Simulation summary

gas-phase ion-pair formation e⁻ + IrCp(vtms)(CO) → Ir(vtms)(CO)⁺ (rearranged) + Cp⁻ + e⁻, vtms: vinyltrimethylsilane
functional: ωB97M-V//ωB97X-D3(BJ)
remark: not checked against measurements
thermochemical threshold at 0 K: 8.98 eV

gas-phase dissociative electron attachment e⁻ + CrO2(OiPr)2 → CrO2(OiPr) + OiPr⁻
functional: r2SCAN-D4//ωB97X-D3(BJ)
remark: not checked against measurements; the double hybrid and the other functionals disagree
thermochemical threshold at 0 K: 1.80 eV